DFT results

1. alpha-GaN, Fe incorporated on the Ga sublattice adjacent to As incorporated on the N sublattice, charge -1, spin 2, about C1 symmetry, nucleus: Ga with 4 N at 1.90 to 1.96 Å, 3.26 Å from the atom with the most spin: HSE06 (remark: the isotropic part lacks core polarization) ⁶⁹Ga principal hyperfine coupling constant (smallest in magnitude) 8.82 MHz, gallium-69 hyperfine parameter along the principal axis of second-strongest coupling 9.53 MHz, principal value of A(⁶⁹Ga) with the greatest magnitude 11.4 MHz